First-principles data

According to SevenNet-0 (machine-learned potential), LaNi2SiGe (I4mm) has a min. optical phonon freq. at Γ (imag. as negative) of 74.97 cm⁻¹.
According to DFT-PBE, Zr2Au3In3 (P-4m2) has an electronic DOS in a window of about ±0.4 eV centered on the Fermi energy of 0.654 states/eV per atom.